{"formula": "Na2Ra2BaHgAs2S2", "sg": "#164", "case": "neutral S vacancy", "xc": "DFT (r2SCAN)", "M_tot(with vacancy) − M_tot(pristine) [μB]": 0.00}
{"formula": "CaMo3S4", "sg": "P-1", "case": "neutral S vacancy", "xc": "r2SCAN+rVV10", "M_tot(with vacancy) − M_tot(pristine) [μB]": 0.00}
{"formula": "Sr2FeMoO6", "sg": "I4/m", "case": "neutral O vacancy", "xc": "DFT (r2SCAN)", "M_tot(with vacancy) − M_tot(pristine) [μB]": -2}
{"formula": "La8Sc3Al4HfO24", "sg": "#83", "case": "neutral O vacancy", "xc": "DFT (r2SCAN)", "M_tot(with vacancy) − M_tot(pristine) [μB]": 1.03}